PBEsol predicts that SnSi7 (P-4m2, No. 115) (at the lattice parameters of GeSi7) (remark: doubtful: the k-mesh, or the interpolation on it, may be too coarse) has a Voigt–Reuss–Hill shear modulus of 45.49 GPa, a VRH-averaged elastic modulus E of 119.0 GPa, an elastic stiffness constant C11 of 162.5 GPa, an elastic stiffness constant C12 of 75.38 GPa, a Voigt-Reuss-Hill Poisson ratio ν_VRH of 0.309 and a longitudinal wave speed cL in a polycrystal of 7.202 km s⁻¹.